Relaxed structures from a DFT study of Al(CH3)3 adsorbed on Al-terminated θ-CuAl2(001) precovered with 3.8 (Cp) per nm²

They can include metastable forms and reference structures, such as a clean host or a free molecule. Learned potentials proposed many of the starting structures, and made any amorphous part.

A slab (Al81C38Cu30H44), relaxed in rev-vdW-DF2 with the first 60 atoms held:
193
Lattice="13.5152 0 0 0 13.5152 0 0 0 27.5" pbc="T T F"
Al 2.275 0.068 6
Al 5.474 0.428 6
Al 13.447 2.275 6
Al 3.131 2.635 6
Al 7.681 2.771 6
Al 10.88 3.131 6
Al 5.338 4.978 6
Al 8.537 5.338 6
Al 13.087 5.474 6
Al 2.771 5.834 6
Al 10.744 7.681 6
Al 0.428 8.041 6
Al 4.978 8.177 6
Al 8.177 8.537 6
Al 2.635 10.384 6
Al 5.834 10.744 6
Al 10.384 10.88 6
Al 0.068 11.24 6
Al 8.041 13.087 6
Al 11.24 13.447 6
Cu 0 0 7.218
Cu 9.461 1.352 7.218
Cu 5.406 2.703 7.218
Cu 1.352 4.055 7.218
Cu 10.812 5.406 7.218
Cu 6.758 6.758 7.218
Cu 2.703 8.109 7.218
Cu 12.164 9.461 7.218
Cu 8.109 10.812 7.218
Cu 4.055 12.164 7.218
Al 3.987 0.924 8.435
Al 7.186 1.284 8.435
Al 11.736 1.419 8.435
Al 1.419 1.779 8.435
Al 9.393 3.627 8.435
Al 12.591 3.987 8.435
Al 3.627 4.122 8.435
Al 6.826 4.482 8.435
Al 1.284 6.33 8.435
Al 4.482 6.69 8.435
Al 9.033 6.826 8.435
Al 12.232 7.186 8.435
Al 6.69 9.033 8.435
Al 9.889 9.393 8.435
Al 0.924 9.529 8.435
Al 4.122 9.889 8.435
Al 12.096 11.736 8.435
Al 1.779 12.096 8.435
Al 6.33 12.232 8.435
Al 9.529 12.591 8.435
Cu 0 0 9.653
Cu 9.461 1.352 9.653
Cu 5.406 2.703 9.653
Cu 1.352 4.055 9.653
Cu 10.812 5.406 9.653
Cu 6.758 6.758 9.653
Cu 2.703 8.109 9.653
Cu 12.164 9.461 9.653
Cu 8.109 10.812 9.653
Cu 4.055 12.164 9.653
Al 8.513 5.271 10.741
Al 5.511 0.412 10.803
Al 13.458 2.249 10.809
Al 3.105 2.561 10.826
Al 10.9 3.101 10.785
Al 5.001 8.253 10.841
Al 2.597 10.411 10.772
Al 10.385 10.898 10.777
Al 2.209 0.046 10.939
Al 7.681 2.737 10.877
Al 5.353 4.958 10.903
Al 13.089 5.492 10.885
Al 2.78 5.817 10.922
Al 10.726 7.693 10.857
Al 0.428 8.017 10.907
Al 8.219 8.539 10.856
Al 5.832 10.779 10.926
Al 0.023 11.276 10.891
Al 8.062 13.084 10.946
Al 11.234 13.429 10.908
Cu 9.498 1.342 12.049
Cu 6.798 6.756 12.039
Cu 4.005 12.209 12.043
Cu 1.323 4.038 12.124
Cu 10.779 5.377 12.096
Cu 12.175 9.481 12.081
Cu 5.448 2.687 12.152
Cu 2.722 8.122 12.158
Cu 8.105 10.827 12.156
Cu 13.448 13.449 12.233
Al 12.455 3.824 13.013
Al 0.962 9.716 13.037
Al 4.553 6.718 13.058
Al 6.725 8.985 13.108
Al 4.094 0.885 13.159
Al 9.389 3.542 13.184
Al 3.553 3.898 13.161
Al 12.03 7.224 13.175
Al 9.975 9.643 13.229
Al 7.27 1.316 13.296
Al 6.796 4.488 13.306
Al 1.353 6.302 13.287
Al 8.862 6.337 13.256
Al 3.705 10.121 13.315
Al 6.224 12.231 13.254
Al 11.579 1.214 13.441
Al 0.798 1.933 13.42
Al 9.468 12.594 13.403
Al 12.174 11.532 13.54
Al 1.828 12.281 13.461
C 3.062 0.88 14.915
C 4.726 5.748 14.853
C 10.026 8.405 14.861
C 6.02 9.199 15.034
C 4.869 10.238 14.975
C 3.782 4.571 15.097
C 9.031 7.255 15.067
C 11.375 7.72 15.111
C 5.645 11.573 15.141
C 9.296 0.162 15.164
C 8.179 1.234 15.195
C 1.867 1.835 15.154
C 6.091 5.155 15.202
H 0.189 7.247 15.17
C 10.626 0.948 15.296
C 1.03 6.552 15.337
C 2.443 13.035 15.314
H 2.121 2.882 15.354
H 2.754 4.833 15.363
H 8.015 7.535 15.367
H 5.704 8.207 15.387
C 8.873 2.494 15.54
H 6.863 5.868 15.513
H 12.167 8.399 15.455
C 10.233 2.317 15.636
H 4.465 6.548 15.582
C 12.633 11.438 15.603
H 3.164 12.271 15.636
H 5.062 12.41 15.551
H 12.956 12.495 15.582
H 3.856 1.124 15.663
H 13.417 4.605 15.739
H 9.9 9.162 15.67
H 1.185 10.48 15.723
H 8.364 3.414 15.822
H 7.335 1.002 15.868
H 10.932 3.103 15.934
C 9.732 6.303 15.947
C 7.045 9.857 15.891
H 4.219 10.097 15.87
C 6.822 11.204 15.94
H 11.382 0.504 15.962
C 4.481 3.704 16.042
C 11.067 6.569 15.966
H 2.52 8.149 15.979
H 9.174 12.976 16.006
C 5.798 4.048 16.113
C 0.638 5.334 16.081
C 0.148 10.488 16.057
C 1.099 1.187 16.237
C 2.047 7.19 16.198
H 7.933 9.368 16.29
C 1.449 13.395 16.343
H 7.488 11.928 16.413
H 9.245 5.476 16.467
H 11.819 6.002 16.514
C 11.486 11.164 16.484
H 10.545 11.709 16.473
H 4.012 2.901 16.61
H 0.343 1.698 16.837
H 6.529 3.554 16.753
C 13.146 9.705 17.064
H 1.053 12.691 17.074
C 1.371 5.264 17.236
C 2.237 6.421 17.313
C 11.796 10.128 17.33
H 4.501 8.424 17.631
H 0.16 8.904 17.581
H 6.069 7.636 17.934
H 4.139 11.722 17.914
H 1.331 4.462 17.973
H 2.935 6.63 18.123
H 11.134 9.696 18.079
C 5.402 8.449 18.266
Al 6.268 10.237 18.275
H 5.535 12.764 18.274
C 5.062 11.796 18.513
H 8.678 11.228 18.632
H 8.709 9.454 18.756
C 8.112 10.352 18.995
H 5.074 8.193 19.29
H 4.744 11.856 19.569
H 8.097 10.432 20.095

A slab (Al81C38Cu30H44), relaxed in rev-vdW-DF2 with the first 60 atoms held:
193
Lattice="13.5152 0 0 0 13.5152 0 0 0 27.5" pbc="T T F"
Al 2.275 0.068 6
Al 5.474 0.428 6
Al 13.447 2.275 6
Al 3.131 2.635 6
Al 7.681 2.771 6
Al 10.88 3.131 6
Al 5.338 4.978 6
Al 8.537 5.338 6
Al 13.087 5.474 6
Al 2.771 5.834 6
Al 10.744 7.681 6
Al 0.428 8.041 6
Al 4.978 8.177 6
Al 8.177 8.537 6
Al 2.635 10.384 6
Al 5.834 10.744 6
Al 10.384 10.88 6
Al 0.068 11.24 6
Al 8.041 13.087 6
Al 11.24 13.447 6
Cu 0 0 7.218
Cu 9.461 1.352 7.218
Cu 5.406 2.703 7.218
Cu 1.352 4.055 7.218
Cu 10.812 5.406 7.218
Cu 6.758 6.758 7.218
Cu 2.703 8.109 7.218
Cu 12.164 9.461 7.218
Cu 8.109 10.812 7.218
Cu 4.055 12.164 7.218
Al 3.987 0.924 8.435
Al 7.186 1.284 8.435
Al 11.736 1.419 8.435
Al 1.419 1.779 8.435
Al 9.393 3.627 8.435
Al 12.591 3.987 8.435
Al 3.627 4.122 8.435
Al 6.826 4.482 8.435
Al 1.284 6.33 8.435
Al 4.482 6.69 8.435
Al 9.033 6.826 8.435
Al 12.232 7.186 8.435
Al 6.69 9.033 8.435
Al 9.889 9.393 8.435
Al 0.924 9.529 8.435
Al 4.122 9.889 8.435
Al 12.096 11.736 8.435
Al 1.779 12.096 8.435
Al 6.33 12.232 8.435
Al 9.529 12.591 8.435
Cu 0 0 9.653
Cu 9.461 1.352 9.653
Cu 5.406 2.703 9.653
Cu 1.352 4.055 9.653
Cu 10.812 5.406 9.653
Cu 6.758 6.758 9.653
Cu 2.703 8.109 9.653
Cu 12.164 9.461 9.653
Cu 8.109 10.812 9.653
Cu 4.055 12.164 9.653
Al 5.478 0.406 10.796
Al 13.458 2.248 10.816
Al 3.077 2.546 10.829
Al 7.675 2.832 10.774
Al 10.909 3.108 10.795
Al 13.086 5.47 10.793
Al 10.701 7.69 10.819
Al 0.44 7.986 10.816
Al 5.039 8.265 10.85
Al 8.172 8.566 10.809
Al 2.641 10.399 10.795
Al 0.083 11.229 10.791
Al 8.028 13.087 10.793
Al 5.354 4.98 10.878
Al 8.544 5.394 10.885
Al 2.744 5.813 10.926
Al 10.403 10.857 10.904
Al 11.207 13.408 10.882
Al 2.219 0.026 10.965
Al 5.892 10.781 10.979
Cu 9.425 1.366 12.052
Cu 5.34 2.712 12.112
Cu 1.318 4.068 12.144
Cu 10.756 5.411 12.112
Cu 6.85 6.778 12.115
Cu 2.745 8.081 12.129
Cu 12.198 9.401 12.076
Cu 4.055 12.164 12.084
Cu 8.205 10.868 12.238
Cu 13.416 13.453 12.223
Al 7.059 1.254 13.017
Al 9.274 3.609 13.007
Al 12.494 3.925 13.006
Al 4.533 6.616 12.972
Al 12.312 7.087 13.022
Al 1.046 9.619 12.977
Al 4.025 0.865 13.184
Al 3.514 3.922 13.189
Al 6.792 4.456 13.23
Al 4.053 9.922 13.175
Al 11.55 1.382 13.285
Al 10.048 9.314 13.274
Al 0.797 1.949 13.416
Al 1.357 6.357 13.428
Al 7.325 8.819 13.405
Al 12.542 11.423 13.391
Al 1.83 12.153 13.403
Al 6.268 12.182 13.399
Al 9.013 12.943 13.445
Al 9.139 6.696 13.579
C 4.603 5.578 14.78
C 5.063 10 14.945
C 2.99 0.778 14.955
C 5.989 5.1 15.115
C 6.269 9.043 15.148
C 1.771 1.707 15.196
C 3.719 4.413 15.183
H 8.65 5.018 15.207
H 0.625 7.579 15.197
C 5.702 11.393 15.2
C 2.383 12.896 15.236
H 6.733 5.868 15.329
H 9.645 10.76 15.322
C 10.929 0.78 15.438
H 11.315 5.127 15.352
H 4.3 6.471 15.379
C 10.641 10.321 15.386
C 11.917 11.061 15.389
H 2.014 2.728 15.514
H 2.689 4.636 15.483
C 1.32 6.775 15.495
H 5.987 8.031 15.476
C 9.68 13.506 15.473
H 11.933 0.368 15.562
C 9.199 5.909 15.566
H 5.004 12.138 15.609
H 3.104 12.15 15.601
H 3.757 0.988 15.734
H 4.319 9.794 15.748
C 10.602 2.099 15.806
H 11.943 12.078 15.787
C 8.653 0.925 15.872
H 11.31 2.918 15.923
H 13.371 5.076 15.905
C 10.885 9.031 15.858
C 12.887 10.114 15.917
H 9.692 12.51 15.922
C 9.209 2.195 16.023
C 4.523 3.573 16.044
C 5.833 3.974 16.014
C 10.58 5.619 15.987
H 10.131 8.264 16.018
H 7.609 0.666 16.05
C 7.164 9.776 16.078
H 0.421 10.338 16.104
C 6.85 11.107 16.09
C 0.923 0.96 16.151
C 0.714 5.658 16.24
H 2.993 8.152 16.168
C 12.268 8.901 16.164
C 1.27 13.165 16.173
H 8.692 3.103 16.322
C 2.399 7.257 16.362
H 4.134 2.741 16.63
H 6.646 3.501 16.565
H 12.728 8.009 16.579
H 8.04 9.326 16.551
H 7.443 11.879 16.587
H 0.118 1.418 16.73
C 8.593 6.553 16.745
H 7.556 6.866 16.838
H 0.799 12.402 16.795
C 10.772 6.074 17.267
C 1.434 5.456 17.394
C 2.467 6.459 17.479
C 9.538 6.652 17.737
H 5.088 8.026 17.709
H 11.704 6.027 17.831
H 3.863 11.288 17.797
H 1.265 4.665 18.124
H 4.999 12.621 18.113
H 3.183 6.559 18.295
Al 6.204 10.296 18.416
C 4.71 11.605 18.43
C 5.666 8.391 18.575
H 9.386 7.103 18.718
H 6.518 7.706 18.717
H 8.789 10.234 18.821
H 8.191 11.895 19.028
C 7.944 10.834 19.204
H 5.013 8.275 19.458
H 4.314 11.695 19.457
H 7.94 10.694 20.299

A slab (Al81C38Cu30H44), relaxed in rev-vdW-DF2 with the first 60 atoms held:
193
Lattice="13.5152 0 0 0 13.5152 0 0 0 27.5" pbc="T T F"
Al 2.275 0.068 6
Al 5.474 0.428 6
Al 13.447 2.275 6
Al 3.131 2.635 6
Al 7.681 2.771 6
Al 10.88 3.131 6
Al 5.338 4.978 6
Al 8.537 5.338 6
Al 13.087 5.474 6
Al 2.771 5.834 6
Al 10.744 7.681 6
Al 0.428 8.041 6
Al 4.978 8.177 6
Al 8.177 8.537 6
Al 2.635 10.384 6
Al 5.834 10.744 6
Al 10.384 10.88 6
Al 0.068 11.24 6
Al 8.041 13.087 6
Al 11.24 13.447 6
Cu 0 0 7.218
Cu 9.461 1.352 7.218
Cu 5.406 2.703 7.218
Cu 1.352 4.055 7.218
Cu 10.812 5.406 7.218
Cu 6.758 6.758 7.218
Cu 2.703 8.109 7.218
Cu 12.164 9.461 7.218
Cu 8.109 10.812 7.218
Cu 4.055 12.164 7.218
Al 3.987 0.924 8.435
Al 7.186 1.284 8.435
Al 11.736 1.419 8.435
Al 1.419 1.779 8.435
Al 9.393 3.627 8.435
Al 12.591 3.987 8.435
Al 3.627 4.122 8.435
Al 6.826 4.482 8.435
Al 1.284 6.33 8.435
Al 4.482 6.69 8.435
Al 9.033 6.826 8.435
Al 12.232 7.186 8.435
Al 6.69 9.033 8.435
Al 9.889 9.393 8.435
Al 0.924 9.529 8.435
Al 4.122 9.889 8.435
Al 12.096 11.736 8.435
Al 1.779 12.096 8.435
Al 6.33 12.232 8.435
Al 9.529 12.591 8.435
Cu 0 0 9.653
Cu 9.461 1.352 9.653
Cu 5.406 2.703 9.653
Cu 1.352 4.055 9.653
Cu 10.812 5.406 9.653
Cu 6.758 6.758 9.653
Cu 2.703 8.109 9.653
Cu 12.164 9.461 9.653
Cu 8.109 10.812 9.653
Cu 4.055 12.164 9.653
Al 13.38 2.269 10.839
Al 3.142 2.589 10.807
Al 7.721 2.834 10.779
Al 2.805 5.837 10.757
Al 10.689 7.691 10.821
Al 8.169 8.556 10.786
Al 2.636 10.377 10.804
Al 0.11 11.186 10.76
Al 8.023 13.069 10.806
Al 11.22 13.325 10.795
Al 5.471 0.408 10.874
Al 5.357 4.999 10.897
Al 8.579 5.413 10.856
Al 13.081 5.506 10.863
Al 0.416 8.042 10.898
Al 4.989 8.205 10.903
Al 10.361 10.806 10.945
Al 2.293 13.493 10.879
Al 10.831 3.146 10.968
Al 5.853 10.762 11.01
Cu 9.481 1.297 12.06
Cu 1.32 4.032 12.062
Cu 2.633 8.103 12.059
Cu 12.184 9.416 12.065
Cu 0.058 13.4 12.095
Cu 5.405 2.762 12.23
Cu 10.753 5.399 12.176
Cu 6.805 6.747 12.154
Cu 8.113 10.867 12.206
Cu 4.065 12.128 12.248
Al 1.554 1.697 12.913
Al 7.208 1.195 12.955
Al 11.751 1.227 12.998
Al 7.186 4.431 13.038
Al 12.119 7.208 13.117
Al 4.026 0.887 13.234
Al 3.518 4.136 13.166
Al 12.619 4.105 13.194
Al 1.669 6.201 13.244
Al 4.477 6.681 13.151
Al 3.812 9.887 13.239
Al 12.373 11.578 13.176
Al 7.208 8.855 13.314
Al 9.934 9.419 13.369
Al 9.189 12.754 13.422
Al 9.592 3.399 13.539
Al 0.886 9.359 13.499
Al 1.744 12.099 13.55
Al 9.069 6.743 13.626
Al 6.266 12.276 13.566
C 11.789 2.005 14.831
Al 5.134 2.805 14.812
C 13.094 7.146 14.887
C 4.682 9.034 14.888
C 11.323 11.521 14.884
H 0.296 2.917 15.121
C 12.742 3.192 15.057
H 2.348 4.017 15.133
C 0.761 6.167 15.077
C 4.425 7.556 15.112
C 6.183 9.136 15.098
H 0.468 5.12 15.197
H 10.461 5.654 15.215
C 10.663 10.163 15.167
C 10.198 12.507 15.246
H 4.418 13.455 15.232
C 4.212 1.018 15.346
C 10.447 2.609 15.302
C 0.237 8.479 15.315
C 3.417 3.944 15.393
H 3.41 7.271 15.405
H 11.361 9.351 15.397
H 12.095 1.192 15.528
H 6.592 10.074 15.46
H 7.333 11.633 15.531
H 10.536 13.512 15.52
H 9.677 1.868 15.575
C 9.606 6.223 15.62
H 12.331 6.868 15.648
H 13.073 9.274 15.645
H 12.133 11.671 15.634
C 1.851 12.459 15.627
H 3.174 1.153 15.667
H 4.144 9.589 15.689
C 6.469 12.314 15.691
H 2.928 12.65 15.653
H 7.761 0.67 15.824
H 0.957 1.03 15.834
H 8.122 4.547 15.752
H 3.737 4.923 15.771
C 5.555 7.043 15.847
C 6.584 7.952 15.832
C 0.957 13.501 16.146
H 4.859 1.184 16.226
C 8.578 5.393 16.249
C 1.474 6.73 16.237
C 9.69 10.453 16.225
C 6.999 0.043 16.288
H 3.406 3.249 16.254
C 12.177 3.85 16.253
H 5.604 6.058 16.303
H 7.57 7.816 16.272
H 2.044 10.33 16.3
C 9.457 11.79 16.302
C 6.2 3.28 16.403
C 10.874 3.495 16.402
C 1.179 8.047 16.366
C 1.493 11.261 16.381
H 7.204 2.843 16.48
H 6.29 4.361 16.539
H 10.791 7.904 16.604
C 9.992 7.173 16.674
H 4.981 10.881 16.686
C 5.553 11.802 16.736
H 12.709 4.558 16.89
H 2.151 6.166 16.88
H 9.226 9.694 16.855
H 8.802 12.269 17.025
C 0.107 12.938 17.067
H 5.605 2.895 17.25
H 10.216 3.859 17.189
H 1.579 8.689 17.15
C 0.444 11.541 17.22
C 6.474 0.215 17.541
C 8.338 5.835 17.524
H 12.821 13.453 17.598
C 9.229 6.939 17.791
C 5.559 12.649 17.81
H 13.466 10.845 17.899
H 6.708 1.028 18.227
H 7.605 5.433 18.223
H 9.287 7.489 18.73
H 4.965 12.534 18.716

A slab (Al81C38Cu30H44), relaxed in rev-vdW-DF2 with the first 60 atoms held:
193
Lattice="13.5152 0 0 0 13.5152 0 0 0 27.5" pbc="T T F"
Al 2.275 0.068 6
Al 5.474 0.428 6
Al 13.447 2.275 6
Al 3.131 2.635 6
Al 7.681 2.771 6
Al 10.88 3.131 6
Al 5.338 4.978 6
Al 8.537 5.338 6
Al 13.087 5.474 6
Al 2.771 5.834 6
Al 10.744 7.681 6
Al 0.428 8.041 6
Al 4.978 8.177 6
Al 8.177 8.537 6
Al 2.635 10.384 6
Al 5.834 10.744 6
Al 10.384 10.88 6
Al 0.068 11.24 6
Al 8.041 13.087 6
Al 11.24 13.447 6
Cu 0 0 7.218
Cu 9.461 1.352 7.218
Cu 5.406 2.703 7.218
Cu 1.352 4.055 7.218
Cu 10.812 5.406 7.218
Cu 6.758 6.758 7.218
Cu 2.703 8.109 7.218
Cu 12.164 9.461 7.218
Cu 8.109 10.812 7.218
Cu 4.055 12.164 7.218
Al 3.987 0.924 8.435
Al 7.186 1.284 8.435
Al 11.736 1.419 8.435
Al 1.419 1.779 8.435
Al 9.393 3.627 8.435
Al 12.591 3.987 8.435
Al 3.627 4.122 8.435
Al 6.826 4.482 8.435
Al 1.284 6.33 8.435
Al 4.482 6.69 8.435
Al 9.033 6.826 8.435
Al 12.232 7.186 8.435
Al 6.69 9.033 8.435
Al 9.889 9.393 8.435
Al 0.924 9.529 8.435
Al 4.122 9.889 8.435
Al 12.096 11.736 8.435
Al 1.779 12.096 8.435
Al 6.33 12.232 8.435
Al 9.529 12.591 8.435
Cu 0 0 9.653
Cu 9.461 1.352 9.653
Cu 5.406 2.703 9.653
Cu 1.352 4.055 9.653
Cu 10.812 5.406 9.653
Cu 6.758 6.758 9.653
Cu 2.703 8.109 9.653
Cu 12.164 9.461 9.653
Cu 8.109 10.812 9.653
Cu 4.055 12.164 9.653
Al 5.477 0.408 10.796
Al 13.46 2.248 10.82
Al 3.079 2.549 10.827
Al 7.676 2.834 10.771
Al 10.913 3.107 10.794
Al 13.086 5.468 10.793
Al 10.698 7.691 10.817
Al 0.439 7.984 10.816
Al 5.043 8.272 10.845
Al 8.167 8.569 10.817
Al 2.637 10.402 10.795
Al 0.078 11.229 10.792
Al 8.026 13.086 10.795
Al 5.351 4.981 10.867
Al 8.543 5.398 10.884
Al 2.741 5.814 10.919
Al 10.401 10.856 10.905
Al 11.205 13.405 10.881
Al 2.22 0.033 10.96
Al 5.894 10.788 10.977
Cu 9.422 1.366 12.052
Cu 5.339 2.718 12.114
Cu 10.752 5.411 12.111
Cu 6.847 6.781 12.12
Cu 2.753 8.087 12.124
Cu 12.193 9.396 12.075
Cu 4.059 12.171 12.079
Cu 1.32 4.066 12.151
Cu 8.202 10.867 12.242
Cu 13.411 13.454 12.223
Al 7.056 1.251 13.01
Al 9.274 3.608 13.007
Al 12.492 3.936 13.014
Al 4.529 6.605 12.955
Al 12.306 7.083 13.021
Al 1.044 9.613 12.971
Al 4.014 0.876 13.174
Al 3.519 3.942 13.185
Al 6.796 4.459 13.209
Al 4.07 9.929 13.169
Al 11.547 1.388 13.276
Al 10.043 9.314 13.278
Al 0.789 1.956 13.424
Al 1.357 6.363 13.408
Al 7.322 8.824 13.424
Al 12.541 11.412 13.397
Al 1.827 12.138 13.359
Al 6.267 12.183 13.415
Al 9.009 12.939 13.444
Al 9.137 6.694 13.582
C 4.591 5.549 14.786
C 2.977 0.769 14.946
C 5.063 10.018 14.952
C 5.975 5.103 15.124
H 0.637 7.612 15.147
C 1.75 1.688 15.206
C 3.72 4.392 15.211
H 8.656 5.002 15.198
C 6.258 9.056 15.172
C 5.702 11.402 15.229
C 2.379 12.873 15.178
H 11.324 5.109 15.344
H 6.728 5.868 15.308
H 4.262 6.471 15.325
H 9.633 10.735 15.342
C 10.925 0.742 15.437
C 10.629 10.293 15.391
C 11.91 11.026 15.395
H 11.921 0.307 15.53
H 2.686 4.598 15.508
C 1.367 6.842 15.458
H 5.966 8.041 15.484
C 9.665 13.491 15.466
H 1.986 2.695 15.571
C 9.205 5.889 15.569
H 3.103 12.134 15.552
H 5.002 12.154 15.623
H 3.745 0.963 15.726
C 10.627 2.063 15.817
H 4.312 9.82 15.75
H 11.933 12.034 15.817
C 8.655 0.925 15.875
H 11.349 2.87 15.937
H 3.033 8.297 15.949
C 10.867 8.999 15.856
C 12.876 10.066 15.913
H 9.657 12.491 15.909
C 9.235 2.182 16.038
C 4.543 3.533 16.023
C 5.853 3.95 15.982
C 10.587 5.592 15.986
H 10.106 8.239 16.017
H 7.608 0.68 16.051
C 0.885 0.903 16.115
H 13.469 5.158 16.058
C 7.14 9.783 16.119
H 0.415 10.274 16.096
C 6.831 11.103 16.137
C 1.236 13.099 16.09
C 2.466 7.414 16.241
C 12.25 8.857 16.154
H 8.738 3.098 16.347
C 0.813 5.779 16.312
H 6.682 3.463 16.494
H 0.015 1.322 16.626
H 4.177 2.677 16.586
H 12.707 7.958 16.558
H 0.675 12.299 16.574
H 7.959 9.311 16.665
H 7.35 11.859 16.731
C 8.601 6.513 16.76
H 7.564 6.831 16.856
C 10.78 6.026 17.272
C 2.587 6.714 17.419
C 1.572 5.691 17.456
H 11.711 5.971 17.836
C 9.547 6.596 17.753
H 4.337 13.376 17.753
H 3.532 11.806 17.983
H 2.555 2.779 18.2
H 3.323 6.896 18.202
H 1.447 4.961 18.254
C 3.597 12.837 18.37
Al 1.848 0.252 18.473
H 9.398 7.03 18.741
H 0.886 2.652 18.797
H 12.834 13.184 18.757
C 1.889 2.197 18.856
H 0.288 11.707 18.948
C 0.267 12.788 19.164
H 4.032 12.764 19.383
H 2.248 2.355 19.889
H 0.192 12.888 20.26

A slab (Al81C38Cu30H44), relaxed in rev-vdW-DF2 with the first 60 atoms held:
193
Lattice="13.5152 0 0 0 13.5152 0 0 0 27.5" pbc="T T F"
Al 2.275 0.068 6
Al 5.474 0.428 6
Al 13.447 2.275 6
Al 3.131 2.635 6
Al 7.681 2.771 6
Al 10.88 3.131 6
Al 5.338 4.978 6
Al 8.537 5.338 6
Al 13.087 5.474 6
Al 2.771 5.834 6
Al 10.744 7.681 6
Al 0.428 8.041 6
Al 4.978 8.177 6
Al 8.177 8.537 6
Al 2.635 10.384 6
Al 5.834 10.744 6
Al 10.384 10.88 6
Al 0.068 11.24 6
Al 8.041 13.087 6
Al 11.24 13.447 6
Cu 0 0 7.218
Cu 9.461 1.352 7.218
Cu 5.406 2.703 7.218
Cu 1.352 4.055 7.218
Cu 10.812 5.406 7.218
Cu 6.758 6.758 7.218
Cu 2.703 8.109 7.218
Cu 12.164 9.461 7.218
Cu 8.109 10.812 7.218
Cu 4.055 12.164 7.218
Al 3.987 0.924 8.435
Al 7.186 1.284 8.435
Al 11.736 1.42 8.435
Al 1.42 1.779 8.435
Al 9.393 3.627 8.435
Al 12.592 3.987 8.435
Al 3.627 4.122 8.435
Al 6.826 4.482 8.435
Al 1.284 6.33 8.435
Al 4.482 6.69 8.435
Al 9.033 6.826 8.435
Al 12.232 7.186 8.435
Al 6.69 9.033 8.435
Al 9.888 9.393 8.435
Al 0.924 9.529 8.435
Al 4.122 9.888 8.435
Al 12.096 11.736 8.435
Al 1.779 12.096 8.435
Al 6.33 12.232 8.435
Al 9.529 12.592 8.435
Cu 0 0 9.653
Cu 9.461 1.352 9.653
Cu 5.406 2.703 9.653
Cu 1.352 4.055 9.653
Cu 10.812 5.406 9.653
Cu 6.758 6.758 9.653
Cu 2.703 8.109 9.653
Cu 12.164 9.461 9.653
Cu 8.109 10.812 9.653
Cu 4.055 12.164 9.653
Al 5.478 0.406 10.795
Al 13.458 2.248 10.816
Al 3.077 2.545 10.829
Al 7.675 2.832 10.774
Al 10.909 3.107 10.794
Al 13.086 5.47 10.793
Al 10.701 7.69 10.819
Al 0.439 7.986 10.815
Al 5.038 8.264 10.848
Al 8.171 8.567 10.811
Al 2.639 10.399 10.795
Al 0.082 11.229 10.792
Al 8.028 13.086 10.793
Al 5.354 4.98 10.879
Al 8.544 5.394 10.886
Al 2.744 5.811 10.926
Al 10.403 10.857 10.905
Al 11.207 13.408 10.881
Al 2.219 0.025 10.966
Al 5.893 10.782 10.98
Cu 9.423 1.365 12.053
Cu 5.34 2.71 12.113
Cu 1.318 4.068 12.144
Cu 10.757 5.411 12.112
Cu 6.85 6.78 12.116
Cu 2.743 8.078 12.128
Cu 12.197 9.4 12.075
Cu 4.055 12.163 12.085
Cu 8.204 10.867 12.24
Cu 13.414 13.451 12.223
Al 7.056 1.248 13.016
Al 9.274 3.608 13.006
Al 12.493 3.923 13.005
Al 4.533 6.615 12.972
Al 12.314 7.087 13.022
Al 1.046 9.617 12.978
Al 4.025 0.864 13.184
Al 3.514 3.92 13.188
Al 6.793 4.456 13.229
Al 4.063 9.913 13.163
Al 11.548 1.381 13.285
Al 10.051 9.315 13.276
Al 0.796 1.948 13.416
Al 1.358 6.355 13.43
Al 7.333 8.816 13.412
Al 12.542 11.42 13.393
Al 1.829 12.151 13.403
Al 6.267 12.175 13.408
Al 9.012 12.941 13.445
Al 9.143 6.694 13.579
C 4.605 5.578 14.78
C 5.063 9.986 14.936
C 2.987 0.778 14.955
C 5.991 5.1 15.115
C 1.77 1.709 15.196
C 3.721 4.412 15.181
H 8.655 5.012 15.202
H 0.622 7.568 15.205
C 6.272 9.036 15.151
C 5.689 11.382 15.205
C 2.378 12.896 15.236
H 11.32 5.122 15.344
H 6.735 5.868 15.329
H 9.642 10.752 15.327
C 10.925 0.774 15.44
H 4.301 6.47 15.38
C 10.639 10.315 15.387
C 11.913 11.057 15.391
H 2.013 2.729 15.512
H 2.691 4.635 15.481
C 1.318 6.763 15.5
H 5.99 8.022 15.473
C 9.676 13.502 15.473
H 11.93 0.362 15.562
C 9.204 5.903 15.563
H 3.096 12.15 15.604
H 4.981 12.123 15.604
H 3.755 0.986 15.735
H 4.311 9.773 15.73
C 10.6 2.094 15.807
H 11.938 12.074 15.789
C 8.65 0.922 15.871
H 11.308 2.913 15.924
H 13.371 5.059 15.893
C 10.885 9.025 15.861
C 12.885 10.111 15.921
H 9.685 12.506 15.922
H 7.606 0.663 16.048
C 9.207 2.191 16.022
C 4.525 3.572 16.042
C 5.835 3.974 16.014
C 10.586 5.612 15.982
H 10.132 8.258 16.02
C 0.92 0.962 16.15
C 7.144 9.77 16.104
H 0.419 10.337 16.107
C 6.822 11.099 16.115
C 0.711 5.64 16.235
H 2.987 8.137 16.189
C 12.268 8.898 16.168
C 1.264 13.167 16.171
H 8.69 3.1 16.32
C 2.394 7.241 16.374
H 4.135 2.74 16.628
H 6.647 3.501 16.565
H 12.729 8.007 16.583
H 8.015 9.325 16.591
H 7.398 11.871 16.632
H 0.115 1.422 16.727
C 8.6 6.542 16.745
H 7.562 6.855 16.84
H 0.793 12.405 16.793
C 10.78 6.063 17.263
C 1.427 5.431 17.39
C 2.458 6.434 17.486
C 9.546 6.638 17.737
H 5.167 7.875 17.701
H 3.708 11.034 17.721
H 11.712 6.015 17.825
H 1.257 4.634 18.114
H 4.721 12.456 18.072
H 3.171 6.53 18.304
Al 6.098 10.23 18.421
C 4.507 11.419 18.379
C 5.694 8.291 18.576
H 9.395 7.086 18.719
H 6.589 7.672 18.75
H 8.663 10.375 18.897
H 7.922 11.971 19.143
C 7.761 10.888 19.276
H 5.028 8.138 19.443
H 4.072 11.475 19.393
H 7.742 10.708 20.364
